Calculated properties

AM05 run on zinc-blende magnesium oxide(110) surface, 4.9 Å thick film finished: ionization potential = 4.88 eV [experimental value: MgO (Fm-3m): ionisation energy = 6.7 eV (MIES)]